DFT results

Sb at a substitutional site (Sb_Si) in Si-I (minimum-energy configuration at every charge state) was studied in HSE06 hybrid DFT, where its change in formation energy at a hydrostatic volume change of -1.5% (charge +1, Fermi level at the valence band top) equals 109 meV, its change in formation energy at a hydrostatic volume change of +1.5% (charge +1, Fermi level at the valence band top) equals -105 meV, its change in formation energy at -2% biaxial strain in the (001) plane (charge +1, Fermi level at the valence band top) equals 277 meV, its change in formation energy at +2% biaxial strain in the (001) plane (charge +1, Fermi level at the valence band top) equals -10 meV, its change in formation energy at -1% strain under uniaxial stress along [110] (charge +1, Fermi level at the valence band top) equals 116 meV and its change in formation energy at +1% strain under uniaxial stress along [110] (charge +1, Fermi level at the valence band top) equals -3 meV. Within HSE06 hybrid DFT, interstitial H next to interstitial H in wurtzite AlN in P63mc (in its lowest form at each charge) (remark: not checked against measurements) is found to have a change in formation energy at a hydrostatic volume change of -1.5% (charge 0) of 92 meV, a change in formation energy at a hydrostatic volume change of +1.5% (charge 0) of -89 meV, a change in formation energy at -2% biaxial strain in the (001) plane (charge 0) of 163 meV, a change in formation energy at +2% biaxial strain in the (001) plane (charge 0) of -163 meV, a change in formation energy at -1% strain under uniaxial stress along [100] in the most favourable orientation (charge 0) of 28 meV and a change in formation energy at +1% strain under uniaxial stress along [100] in the most favourable orientation (charge 0) of -30 meV.